First-principles data

Calculations on Y4PdAu2Zn (R-3m) with vdW-DF-cx yield a ΔH_f of -0.76 eV/atom.